First-principles data

1. Pd2Sb (Cmc21): r²SCAN mean energy of a set of vacancies 0.76 eV